{"formula": "Y2CoIrAl4", "sg": "Amm2", "xc": "r²SCAN", "Y 4d orbital occupancy per atom": 2.1, "occupied Y 4d band centre relative to EF [eV]": -2.36, "Co 3d orbital occupancy per atom": 8.1, "occupied Co 3d band centre relative to EF [eV]": -1.37, "Ir 5d orbital occupancy per atom": 8.2, "occupied Ir 5d band centre relative to EF [eV]": -3.09}
{"formula": "LaPt5Sb", "sg": "R-3", "xc": "r²SCAN", "Sb 5s orbital occupancy per atom": 1.6, "occupied Sb 5s band centre relative to EF [eV]": -10.17, "Sb 5p orbital occupancy per atom": 3.1, "occupied Sb 5p band centre relative to EF [eV]": -4.63}
{"formula": "TaNb14Ru", "sg": "#123", "xc": "r²SCAN", "Ta 5d orbital occupancy per atom": 3.9, "occupied Ta 5d band centre relative to EF [eV]": -1.69, "Nb 4d orbital occupancy per atom": 4.2, "occupied Nb 4d band centre relative to EF [eV]": -1.72, "Ru 4d orbital occupancy per atom": 7.2, "occupied Ru 4d band centre relative to EF [eV]": -2.59}
{"formula": "Ba3Au2In9", "sg": "#71", "xc": "r²SCAN", "Ba 5p orbital occupancy per atom": 5.9, "occupied Ba 5p band centre relative to EF [eV]": -13.81, "Au 5d orbital occupancy per atom": 9.7, "occupied Au 5d band centre relative to EF [eV]": -4.48, "In 5s orbital occupancy per atom": 1.2, "occupied In 5s band centre relative to EF [eV]": -5.48}
{"formula": "KBeVTe3", "sg": "#11", "xc": "r²SCAN+rVV10", "Te 5p orbital occupancy per atom": 4.5, "centroid of the occupied Te 5p PDOS (E_VBM = 0) [eV]": -2.66}
{"formula": "NbO2Cl", "sg": "Pnma", "xc": "r²SCAN+rVV10", "Nb 4d orbital occupancy per atom": 2.5, "centroid of the occupied Nb 4d PDOS (E_VBM = 0) [eV]": -3.81, "O 2p orbital occupancy per atom": 4.8, "centroid of the occupied O 2p PDOS (E_VBM = 0) [eV]": -2.94, "Cl 3p orbital occupancy per atom": 5.4, "centroid of the occupied Cl 3p PDOS (E_VBM = 0) [eV]": -1.27}
{"formula": "La2Rh2GeSi", "sg": "#99", "xc": "r²SCAN", "Ge 4s orbital occupancy per atom": 1.3, "occupied Ge 4s band centre relative to EF [eV]": -9.26, "Ge 4p orbital occupancy per atom": 2.7, "occupied Ge 4p band centre relative to EF [eV]": -3.25, "Si 3p orbital occupancy per atom": 2.7, "occupied Si 3p band centre relative to EF [eV]": -3.39}
{"formula": "K3NbS4", "sg": "#62", "xc": "r²SCAN+rVV10", "K 3p orbital occupancy per atom": 6.0, "centroid of the occupied K 3p PDOS (E_VBM = 0) [eV]": -12.81, "Nb 4d orbital occupancy per atom": 3.9, "S 3p orbital occupancy per atom": 4.8, "centroid of the occupied S 3p PDOS (E_VBM = 0) [eV]": -1.43}
{"formula": "Ba2Ga6O11", "sg": "#58", "xc": "r²SCAN", "O 2p orbital occupancy per atom": 5.0, "centroid of the occupied O 2p PDOS (E_VBM = 0) [eV]": -2.00}
{"formula": "LaIrAl4Si2", "sg": "#123", "xc": "r²SCAN", "La 5d orbital occupancy per atom": 2.2, "occupied La 5d band centre relative to EF [eV]": -3.19, "La 4f orbital occupancy per atom": 0.3, "occupied La 4f band centre relative to EF [eV]": -1.42, "Ir 5d orbital occupancy per atom": 8.2, "occupied Ir 5d band centre relative to EF [eV]": -3.52}
{"formula": "Rh2PtAl", "sg": "#65", "xc": "r²SCAN", "Rh 4d orbital occupancy per atom": 8.3, "occupied Rh 4d band centre relative to EF [eV]": -2.70, "Pt 5d orbital occupancy per atom": 8.8, "occupied Pt 5d band centre relative to EF [eV]": -3.95, "Al 3p orbital occupancy per atom": 2.1, "occupied Al 3p band centre relative to EF [eV]": -4.23}
{"formula": "Ti5CrIr4", "sg": "#123", "xc": "r²SCAN", "Ti 3d orbital occupancy per atom": 2.8, "occupied Ti 3d band centre relative to EF [eV]": -2.89, "Cr 3d orbital occupancy per atom": 5.3, "occupied Cr 3d band centre relative to EF [eV]": -1.50, "Ir 5d orbital occupancy per atom": 8.0, "occupied Ir 5d band centre relative to EF [eV]": -4.01}
{"formula": "CaLaPt2P2", "sg": "#164", "xc": "r²SCAN", "La 5d orbital occupancy per atom": 2.0, "occupied La 5d band centre relative to EF [eV]": -3.20, "La 4f orbital occupancy per atom": 0.2, "occupied La 4f band centre relative to EF [eV]": -2.09, "Pt 5d orbital occupancy per atom": 9.1, "occupied Pt 5d band centre relative to EF [eV]": -3.60}
{"formula": "CaAg5Zn2", "sg": "Immm", "xc": "r²SCAN", "Ag 4d orbital occupancy per atom": 9.9, "occupied Ag 4d band centre relative to EF [eV]": -4.98, "Zn 3d orbital occupancy per atom": 10, "occupied Zn 3d band centre relative to EF [eV]": -7.68}
{"formula": "BiFePaO6", "sg": "#35", "xc": "r²SCAN+U", "Pa 6d orbital occupancy per atom": 1.5, "centroid of the occupied Pa 6d PDOS (E_VBM = 0) [eV]": -4.01, "Pa 5f orbital occupancy per atom": 1.5, "centroid of the occupied Pa 5f PDOS (E_VBM = 0) [eV]": -2.60, "O 2p orbital occupancy per atom": 4.8, "centroid of the occupied O 2p PDOS (E_VBM = 0) [eV]": -3.01}
{"formula": "Zr2SiAsSe2", "sg": "P-4m2", "xc": "r²SCAN+rVV10", "Zr 4d orbital occupancy per atom": 3.0, "occupied Zr 4d band centre relative to EF [eV]": -3.79, "Si 3p orbital occupancy per atom": 2.7, "As 4s orbital occupancy per atom": 1.5, "occupied As 4s band centre relative to EF [eV]": -12.24, "As 4p orbital occupancy per atom": 3.5}
{"formula": "Y8Si3Te3S", "sg": "#166", "xc": "r²SCAN+rVV10", "Te 5p orbital occupancy per atom": 4.5, "occupied Te 5p band centre relative to EF [eV]": -3.91, "S 3p orbital occupancy per atom": 4.7, "occupied S 3p band centre relative to EF [eV]": -4.83}
{"formula": "CaEuAu2Ge2", "sg": "Imm2", "xc": "r²SCAN", "Ge 4s orbital occupancy per atom": 1.5, "occupied Ge 4s band centre relative to EF [eV]": -8.98, "Ge 4p orbital occupancy per atom": 3.2, "occupied Ge 4p band centre relative to EF [eV]": -3.25}
{"formula": "CsMo2O2(PO4)(P2O7)", "sg": "#4", "xc": "r²SCAN+U", "O 2p orbital occupancy per atom": 4.9, "centroid of the occupied O 2p PDOS (E_VBM = 0) [eV]": -4.13}
{"formula": "YSc3Ag4", "sg": "P4/mmm", "xc": "r²SCAN", "Y 4d orbital occupancy per atom": 2.2, "occupied Y 4d band centre relative to EF [eV]": -1.91, "Sc 3d orbital occupancy per atom": 1.8, "occupied Sc 3d band centre relative to EF [eV]": -1.74, "Ag 4d orbital occupancy per atom": 9.7, "occupied Ag 4d band centre relative to EF [eV]": -5.32}
{"formula": "SrCrF4", "sg": "#140", "xc": "r²SCAN+U", "Cr 3d orbital occupancy per atom": 4.3, "centroid of the occupied Cr 3d PDOS (E_VBM = 0) [eV]": -1.08, "F 2p orbital occupancy per atom": 5.7, "centroid of the occupied F 2p PDOS (E_VBM = 0) [eV]": -5.07}
{"formula": "CoPd6Cu", "sg": "P4/mmm", "xc": "r²SCAN", "Co 3d orbital occupancy per atom": 7.5, "occupied Co 3d band centre relative to EF [eV]": -2.83, "Pd 4d orbital occupancy per atom": 9.3, "occupied Pd 4d band centre relative to EF [eV]": -2.76, "Cu 3d orbital occupancy per atom": 9.8, "occupied Cu 3d band centre relative to EF [eV]": -2.08}
{"formula": "NiAu2InO6", "sg": "#15", "xc": "r²SCAN+U", "In 5p orbital occupancy per atom": 0.7, "centroid of the occupied In 5p PDOS (E_VBM = 0) [eV]": -3.86, "O 2p orbital occupancy per atom": 4.9, "centroid of the occupied O 2p PDOS (E_VBM = 0) [eV]": -3.34}
{"formula": "LiTlBi2O6", "sg": "R3", "xc": "r²SCAN", "Bi 6p orbital occupancy per atom": 1.2, "centroid of the occupied Bi 6p PDOS (E_VBM = 0) [eV]": -4.28, "O 2p orbital occupancy per atom": 5.0, "centroid of the occupied O 2p PDOS (E_VBM = 0) [eV]": -2.75}
{"formula": "LiMnHP2O7", "sg": "P-1", "xc": "r²SCAN+U", "Mn 3d orbital occupancy per atom": 5.2, "centroid of the occupied Mn 3d PDOS (E_VBM = 0) [eV]": -2.00, "H 1s orbital occupancy per atom": 0.4, "centroid of the occupied H 1s PDOS (E_VBM = 0) [eV]": -9.08, "P 3p orbital occupancy per atom": 1.1, "centroid of the occupied P 3p PDOS (E_VBM = 0) [eV]": -6.77}
{"formula": "ZrPd4Zn2Ga", "sg": "#123", "xc": "r²SCAN", "Zr 4d orbital occupancy per atom": 3.0, "occupied Zr 4d band centre relative to EF [eV]": -3.06, "Pd 4d orbital occupancy per atom": 9.3, "occupied Pd 4d band centre relative to EF [eV]": -3.72, "Zn 3d orbital occupancy per atom": 10, "occupied Zn 3d band centre relative to EF [eV]": -7.57}
{"formula": "Gd16Ir4In4O", "sg": "F-43m", "xc": "r²SCAN", "In 5s orbital occupancy per atom": 1.1, "occupied In 5s band centre relative to EF [eV]": -5.71, "In 5p orbital occupancy per atom": 2.3, "occupied In 5p band centre relative to EF [eV]": -2.05, "O 2p orbital occupancy per atom": 4.9, "occupied O 2p band centre relative to EF [eV]": -5.52}
{"formula": "Cu2AgIn", "sg": "Fm-3m", "xc": "r²SCAN", "In 5p orbital occupancy per atom": 2.9, "occupied In 5p band centre relative to EF [eV]": -3.50}
{"formula": "C12H12N10O10S2Zn", "sg": "#2", "xc": "r²SCAN+rVV10", "N 2p orbital occupancy per atom": 3.1, "centroid of the occupied N 2p PDOS (E_VBM = 0) [eV]": -5.51, "H 1s orbital occupancy per atom": 0.7, "centroid of the occupied H 1s PDOS (E_VBM = 0) [eV]": -6.78, "S 3p orbital occupancy per atom": 1.3, "centroid of the occupied S 3p PDOS (E_VBM = 0) [eV]": -8.37}
{"formula": "CaLa2TiO6", "sg": "R-3", "xc": "r²SCAN", "O 2p orbital occupancy per atom": 4.9, "centroid of the occupied O 2p PDOS (E_VBM = 0) [eV]": -1.67}
{"formula": "K2ZrNb6Cl18", "sg": "#148", "xc": "r²SCAN", "K 3p orbital occupancy per atom": 6.0, "centroid of the occupied K 3p PDOS (E_VBM = 0) [eV]": -15.50, "Zr 4d orbital occupancy per atom": 2.3, "centroid of the occupied Zr 4d PDOS (E_VBM = 0) [eV]": -3.88, "Nb 4d orbital occupancy per atom": 3.7, "centroid of the occupied Nb 4d PDOS (E_VBM = 0) [eV]": -3.81}
{"formula": "CoMnFeO4", "sg": "#91", "xc": "r²SCAN+U", "O 2p orbital occupancy per atom": 5.2, "centroid of the occupied O 2p PDOS (E_VBM = 0) [eV]": -4.44}